thermal ALD of Cu on Cu(111) from [Cu(iPr-amd)]2, then SiH4, doses: 10 Pa for 2 s then 100 Pa for 10 s, with 5 s purges, iPr-amd: N,N'-diisopropylacetamidinate | a mean-field microkinetic model on optB88-vdW//rev-vdW-DF2 (worse than guessing on published processes) (remark: this model missed its lab check; the precursor already loosens a ligand as it lands; the model has no sink for the precursor's carbon, so any that stays limits growth; unlimited, CVD-like growth from an endless supply of gas, with solid Si favoured) | net Cu loading per cycle at T = 100 °C 13 atoms/nm² | net Cu loading per cycle at T = 200 °C 440 atoms/nm² | net Cu loading per cycle at T = 300 °C 8400 atoms/nm²